Computed values

Task: estimate the harmonic transition-state theory on RPBE//rev-vdW-DF2 result for the reaction step from Al(CH3)2* and RuF5* to Al(CH3)2F* and RuF4* on the Ru(0001) facet (remark: only an estimate, as no saddle converged; a reactant or product has no intact minimum).
Answer: log10 of the forward rate constant in s⁻¹ (200 °C, per site at unit coverages) 12.9, log10 of the forward rate constant in s⁻¹ (300 °C, per site at unit coverages) 12.8 and log10 of the forward rate constant in s⁻¹ (400 °C, per site at unit coverages) 12.6

Task: estimate the harmonic transition-state theory on r2SCAN+rVV10//rev-vdW-DF2 result for N2H4(a) → 2 NH2(a) over Ni(111) (remark: the same calculation in rev-vdW-DF2 missed its lab check on barriers).
Answer: log10 of the forward rate constant in s⁻¹ (200 °C) 8.0, log10 of the forward rate constant in s⁻¹ (300 °C) 9.0, log10 of the forward rate constant in s⁻¹ (400 °C) 9.7, log10 of the backward rate constant in s⁻¹ (300 °C, per site at unit coverages) -5.8 and log10 of the reaction probability per collision from the gas (300 °C) 0.0

Q: What does harmonic transition-state theory on RPBE//rev-vdW-DF2 give for CHCHO(ads) → CCHO(ads) + H(ads) on the Mo(321) surface?
A: The log10 of the forward rate constant in s⁻¹ (200 °C) is 9.2, the log10 of the forward rate constant in s⁻¹ (300 °C) is 9.9, the log10 of the forward rate constant in s⁻¹ (400 °C) is 10.4 and the log10 of the backward rate constant in s⁻¹ (300 °C, per site at unit coverages) is 4.3.

Task: estimate the harmonic transition-state theory on optB88-vdW//rev-vdW-DF2 result for Ti(NH)Cl3* + H* -> Ti(NH)Cl2* + HCl* on N/Ti-terminated TiN (100) (remark: the same calculation in rev-vdW-DF2 missed its lab check on barriers; only an estimate, as no saddle converged; a reactant or product has no intact minimum).
Answer: log10 of the forward rate constant in s⁻¹ (200 °C, per site at unit coverages) -16.0, log10 of the forward rate constant in s⁻¹ (300 °C, per site at unit coverages) -10.7 and log10 of the forward rate constant in s⁻¹ (400 °C, per site at unit coverages) -6.9

Q: What does harmonic transition-state theory on RPBE//rev-vdW-DF2 give for Br atom transfer from adsorbed SiBr3CH3 to the Si-terminated (112) surface of tetragonal MoSi2, leaving SiBr2CH3* (remark: the reactant is unbound in this method, so this means little)?
A: The log10 of the forward rate constant in s⁻¹ (200 °C) is 3.7, the log10 of the forward rate constant in s⁻¹ (300 °C) is 5.2 and the log10 of the forward rate constant in s⁻¹ (400 °C) is 6.3.

Q: What does harmonic transition-state theory on optB88-vdW//rev-vdW-DF2 give for the reaction Mo(NH3)Cl* → MoCl* + NH3* on Mo/N-terminated β-Mo2N(001) (remark: the same calculation in rev-vdW-DF2 missed its lab check on barriers)?
A: The log10 of the forward rate constant in s⁻¹ (200 °C) is 4.0, the log10 of the forward rate constant in s⁻¹ (300 °C) is 5.6 and the log10 of the forward rate constant in s⁻¹ (400 °C) is 6.6.

Q: What does harmonic transition-state theory on r2SCAN+rVV10//rev-vdW-DF2 give for H–P bond scission of PH* to H* + P* over the Al/Ni termination of NiAl(110) (remark: the same calculation in rev-vdW-DF2 missed its lab check on barriers)?
A: The log10 of the forward rate constant in s⁻¹ (200 °C) is 10.2, the log10 of the forward rate constant in s⁻¹ (300 °C) is 10.8, the log10 of the forward rate constant in s⁻¹ (400 °C) is 11.3 and the log10 of the backward rate constant in s⁻¹ (300 °C, per site at unit coverages) is 8.7.

Task: estimate the harmonic transition-state theory on RPBE//rev-vdW-DF2 result for Al(CH3)* + H* → Al* + CH4* on the Al-terminated Al3Ti(110) surface (remark: a lower path, on which other bonds change too, may exist).
Answer: log10 of the forward rate constant in s⁻¹ (200 °C, per site at unit coverages) -6.0, log10 of the forward rate constant in s⁻¹ (300 °C, per site at unit coverages) -2.7, log10 of the forward rate constant in s⁻¹ (400 °C, per site at unit coverages) -0.4 and log10 of the backward rate constant in s⁻¹ (300 °C, per site at unit coverages) -5.3

Q: What does harmonic transition-state theory on RPBE//rev-vdW-DF2 give for the reaction CH2C(O)CHC(O)CHO* + O* → CH2C(O)CHC(O)CO* + OH* on Cu(111)?
A: The log10 of the forward rate constant in s⁻¹ (200 °C, per site at unit coverages) is 9.3, the log10 of the forward rate constant in s⁻¹ (300 °C, per site at unit coverages) is 10.1, the log10 of the forward rate constant in s⁻¹ (400 °C, per site at unit coverages) is 10.7 and the log10 of the backward rate constant in s⁻¹ (300 °C, per site at unit coverages) is 6.5.

Q: What does harmonic transition-state theory on r2SCAN+rVV10//rev-vdW-DF2 give for the reaction CNH* → NH* + C* on Ru/Si-terminated CsCl-type RuSi(110) (remark: the same calculation in rev-vdW-DF2 missed its lab check on barriers)?
A: The log10 of the forward rate constant in s⁻¹ (200 °C) is -9.5, the log10 of the forward rate constant in s⁻¹ (300 °C) is -6.0, the log10 of the forward rate constant in s⁻¹ (400 °C) is -3.5 and the log10 of the backward rate constant in s⁻¹ (300 °C, per site at unit coverages) is -4.0.

Task: estimate the harmonic transition-state theory on rev-vdW-DF2 result for H atom transfer from adsorbed SiH3Cl to the Si-terminated TaSi2(10-12) surface, leaving SiH2Cl* (remark: this method missed its lab check on barriers; it probably has a faster way to split).
Answer: log10 of the forward rate constant in s⁻¹ (200 °C) 13.0, log10 of the forward rate constant in s⁻¹ (300 °C) 13.1, log10 of the forward rate constant in s⁻¹ (400 °C) 13.1, log10 of the backward rate constant in s⁻¹ (300 °C, per site at unit coverages) 9.5 and log10 of the reaction probability per collision from the gas (300 °C) 0.0

Q: What does harmonic transition-state theory on r2SCAN+rVV10//rev-vdW-DF2 give for the reaction Rh(Me-amd)* → Rh* + Me-amd* on Rh(111) (Me-amd: N,N'-dimethylacetamidinate) (remark: the same calculation in rev-vdW-DF2 missed its lab check on barriers; the saddle has no imaginary mode on a rigid slab; the slab's lower magnetic state isn't used)?
A: The log10 of the forward rate constant in s⁻¹ (200 °C) is 11.4, the log10 of the forward rate constant in s⁻¹ (300 °C) is 11.7, the log10 of the forward rate constant in s⁻¹ (400 °C) is 11.9 and the log10 of the backward rate constant in s⁻¹ (300 °C, per site at unit coverages) is 11.7.